DFT results

compound & symmetry & case & method & vacuum work function [eV] \\
\hline
Mg$_2$PtSi & P6$_3$/mmc, no. 194 & (10-10) slab, terminated by 2 Si over Mg$_2$Pt & DFT (r2SCAN) & 4.0 \\
Al$_5$Co$_2$ & P6$_3$/mmc, no. 194 & (10-11) slab, terminated by Al over Al and 2 Co & DFT (r2SCAN) & 4.3 \\
HfNb$_8$ & C2/m, no. 12 & (203) slab, terminated by HfNb$_8$ over HfNb$_8$ & DFT (r2SCAN) & 4.5 \\
Ho$_2$InPd$_2$ & P4/mbm, no. 127 & (110) slab, terminated by half a plane of Ho over 2 In & DFT (r2SCAN) & 3.9 \\